Calculations on the (10-14) facet of ScNaS2 (R-3m, no. 166) with r²SCAN yield an E_surf of 0.48 J/m2.
Calculations on the (111) facet of HgAsP (Pna21, no. 33) with r²SCAN (remark: may be polar) yield an E_surf of 0.44 J/m2.